Simulation summary

- Pd(111)/SrO-terminated SrTiO3(001): r2SCAN+rVV10 metal–substrate distance 2.49 Å
- Cu(111)/LiCl(110): r2SCAN+rVV10 with HSE06 band edges n-SBH 3.85 eV
- MgGeO3(010) on ZnSe(110): r2SCAN+rVV10 W_sep 0.501 J m-2, minimum atom–atom distance between film and substrate 2.06 Å, interface dipole potential step ΔV -0.535 eV
- vertical CH/BiBrTe heterostructure of monolayers: r2SCAN+rVV10 with HSE06 band edges (remark: this method failed a lab check: barrier for holes) valence-band edge of BiBrTe above that of CH -0.516 eV
- cubic CdSe(111)A on MoSe2(0001): r2SCAN+rVV10 W_sep 0.333 J m-2, minimum atom–atom distance between film and substrate 3.27 Å, interface dipole potential step ΔV 0.222 eV
- B2Hf2O7 on GaN: dielectric-dependent PBE0 (remark: a learned potential made the glass) calculated electronic band gap of the insulating layer 7.32 eV
- KTaO3/K0.5Na0.5Ta0.25Sb0.75O3 on NdScO3(001): a dielectric-dependent hybrid + SOC (remark: this method failed a lab check: barrier for electrons) conduction-band edge of K0.5Na0.5Ta0.25Sb0.75O3 above that of KTaO3 -0.819 eV
- Ba2ZnAs2(010) on top of AgI(110): r2SCAN+rVV10 with HSE06 band edges valence-band edge of Ba2ZnAs2 above that of AgI 1.93 eV, conduction-band edge of Ba2ZnAs2 above that of AgI 0.773 eV
- Bi2TeO6(010) on MgS(100): r2SCAN+rVV10 W_sep 1.52 J m-2, minimum atom–atom distance between film and substrate 2.02 Å, interface dipole potential step ΔV 1.04 eV
- Fe2B(101) on MgCN2(01-12): r2SCAN+rVV10 minimum atom–atom distance between film and substrate 2.06 Å, interface dipole potential step ΔV 1.21 eV
- C14 Be2V, (10-10) face: r2SCAN work function 4.1 eV
- P-6m2 WN(10-10) on P21/c ZrO2(110): r2SCAN+rVV10 with HSE06 band edges (remark: this method failed a lab check: a barrier's change between two metals on one substrate) n-SBH 1.69 eV, p-SBH 3.51 eV
- F-43m InAs(110) on R-3c LaAlO3(11-20): r2SCAN+rVV10 with HSE06 band edges valence-band edge of InAs above that of LaAlO3 2.92 eV, conduction-band edge of InAs above that of LaAlO3 -2.03 eV
- WC(10-10) on SrS(100): r2SCAN+rVV10 minimum atom–atom distance between film and substrate 1.84 Å, interface dipole potential step ΔV 2.04 eV
- Sr(001)/Mo2C(101): r2SCAN+rVV10 W_sep 1.87 J m-2, work of adhesion (capped at twice the metal surface energy) 0.837 J m-2, wetting angle θ 0 degrees, metal–substrate distance 1.99 Å
- P2/c ScTaO4(010) on I41/a BaWO4(101): r2SCAN+rVV10 W_sep 0.748 J m-2, minimum atom–atom distance between film and substrate 2.12 Å, interface dipole potential step ΔV 1.95 eV